DFT results

interface of CoSi2(111) on Si(111), type B
functional: HSE06
remark: an idealized interface; the same calculation in r2SCAN failed its lab check
Φ$_{Bn}$: 0.71 eV
Schottky barrier height for holes: 0.45 eV

In(001) (I4/mmm)/GeTe(100) (Fm$\bar{3}$m) interface
functional: r2SCAN+rVV10
minimum interfacial distance: 2.87 Å
interface dipole barrier: -0.19 eV

Rh(001) on ZrO2(110) (polar orthorhombic hafnia structure)
functional: r2SCAN+rVV10
metal–substrate distance: 1.76 Å

ScPdSb(110) (F$\bar{4}$3m)/SiC(110) (F$\bar{4}$3m) stack
functional: r2SCAN+rVV10 with HSE06 band edges
hole barrier from ScPdSb into SiC: 1.65 eV
electron barrier from SiC into ScPdSb: -0.18 eV

Ga$_{0.0625}$Al$_{0.9375}$As–GaSb$_{0.4375}$P$_{0.5625}$ heterointerface (substrate: GaAs(001))
functional: HSE06 + SOC
electron barrier from Ga0.0625Al0.9375As into GaSb0.4375P0.5625: 0.249 eV
hole barrier from Ga0.0625Al0.9375As into GaSb0.4375P0.5625: -0.874 eV
calculated E$_g$(Ga0.0625Al0.9375As): 1.968 eV
calculated E$_g$(GaSb0.4375P0.5625): 1.343 eV

HfO$_2$(110) (Pca2$_1$)/UN$_2$(110) (Fm$\bar{3}$m) interface
functional: r2SCAN+rVV10
W$_{sep}$: 3.56 J m-2
minimum interfacial distance: 2.14 Å
interface dipole barrier: 1.09 eV

Pc Ag2ZnSiS4(010) on P63/mmc TlInS2(0001)
functional: r2SCAN+rVV10 with HSE06 band edges
hole barrier from Ag$_2$ZnSiS$_4$ into TlInS$_2$: -1.19 eV
electron barrier from TlInS$_2$ into Ag$_2$ZnSiS$_4$: 1.00 eV

Sc on GaSb(110)
functional: r2SCAN with HSE06 band edges
remark: this method failed a lab check: a barrier's change between two contacts on one III–V crystal; this method failed a lab check: a barrier's change between two nitrides or other such compounds on Si or Ge
n-type Schottky barrier height: 0.29 eV
p-type Schottky barrier height: 0.24 eV

BaMg$_2$Bi$_2$(0001) (P$\bar{3}$m1)/ScCl$_3$(0001) (R$\bar{3}$) interface
functional: r2SCAN+rVV10
W$_{sep}$: 0.23 J m-2
minimum interfacial distance: 2.76 Å
interface dipole barrier: -0.39 eV

Bi$_2$Se$_3$(0001) (R$\bar{3}$m)/InPS$_4$(100) (I$\bar{4}$) interface
functional: r2SCAN+rVV10
W$_{sep}$: 0.16 J m-2
minimum interfacial distance: 3.38 Å
interface dipole barrier: -0.05 eV

HfO$_2$(100) (P4$_2$/nmc)/ScPtSb(110) (F$\bar{4}$3m) interface
functional: r2SCAN+rVV10
W$_{sep}$: 1.72 J m-2
minimum interfacial distance: 2.14 Å
interface dipole barrier: -1.96 eV

AlInP$_2$(112) (P$\bar{4}$m2) [zincblende (110)]/ZnGa$_2$O$_4$(110) (Fd$\bar{3}$m) stack
functional: r2SCAN+rVV10 with HSE06 band edges
hole barrier from AlInP$_2$ into ZnGa$_2$O$_4$: 2.64 eV
electron barrier from ZnGa$_2$O$_4$ into AlInP$_2$: 0.40 eV

Al$_4$C$_3$(0001) (R$\bar{3}$m)/Ca$_2$PI(0001) (R$\bar{3}$m) stack
functional: r2SCAN+rVV10 with HSE06 band edges
hole barrier from Al$_4$C$_3$ into Ca$_2$PI: 1.47 eV
electron barrier from Ca$_2$PI into Al$_4$C$_3$: 1.28 eV

CaSi on CdZnTe$_2$(001)
functional: r2SCAN with HSE06 band edges
remark: this method failed a lab check: a barrier's change between two contacts on one III–V crystal; this method failed a lab check: a barrier's change between two nitrides or other such compounds on Si or Ge
n-type Schottky barrier height: 0.03 eV
p-type Schottky barrier height: 1.45 eV

InAs with an a-Si$_{0.5}$Zr$_{0.5}$O$_{1.45}$N$_{0.36}$ overlayer
functional: r2SCAN
remark: a learned potential made the glass; this method failed its lab check
dielectric film density: 3.776 g cm⁻³
relative permittivity of the insulating film at optical frequencies: 3.594

Sb(0001) on quartz-structured SiO$_2$(0001)
functional: r2SCAN+rVV10 with HSE06 band edges
n-type Schottky barrier height: 2.27 eV

Tl(0001) on BeO(10$\bar{1}$0)
functional: r2SCAN+rVV10 with HSE06 band edges
n-type Schottky barrier height: 4.50 eV

In$_{0.8125}$Al$_{0.1875}$As$_{0.8125}$Sb$_{0.1875}$–GaSb heterointerface (substrate: GaSb(001))
functional: HSE06 + SOC
electron barrier from In$_{0.8125}$Al$_{0.1875}$As$_{0.8125}$Sb$_{0.1875}$ into GaSb: 0.638 eV
hole barrier from In$_{0.8125}$Al$_{0.1875}$As$_{0.8125}$Sb$_{0.1875}$ into GaSb: -0.500 eV
calculated E$_g$(In$_{0.8125}$Al$_{0.1875}$As$_{0.8125}$Sb$_{0.1875}$): 0.451 eV
calculated E$_g$(GaSb): 0.589 eV

Pnma SrV2O6(001) on P4/nmm SnO(001)
functional: r2SCAN+rVV10 with HSE06 band edges
hole barrier from SrV$_2$O$_6$ into SnO: -3.45 eV
electron barrier from SnO into SrV$_2$O$_6$: 0.52 eV

Sb$_2$Te$_3$(0001) (R$\bar{3}$m)/GeSb$_2$Te$_4$(0001) (R$\bar{3}$m) interface
functional: r2SCAN+rVV10
W$_{sep}$: 0.34 J m-2
minimum interfacial distance: 3.90 Å
interface dipole barrier: 0.01 eV

WN(0001) (P$\bar{6}$m2)/InF$_3$(01$\bar{1}$2) (R$\bar{3}$c) contact
functional: r2SCAN+rVV10 with HSE06 band edges
remark: this method failed a lab check: a barrier's change between two metals on one substrate
n-type Schottky barrier height: 0.99 eV
p-type Schottky barrier height: 5.44 eV

GdSi on CdZnTe$_2$(110)
functional: r2SCAN
interfacial energy: 0.08 J m-2

2D heterostructure PtSSe/ZrS$_2$
functional: r2SCAN+rVV10 with HSE06 band edges
electron barrier from ZrS$_2$ into PtSSe: 1.034 eV

Mg on ZnSe(001)
functional: r2SCAN
interfacial energy: -1.50 J m-2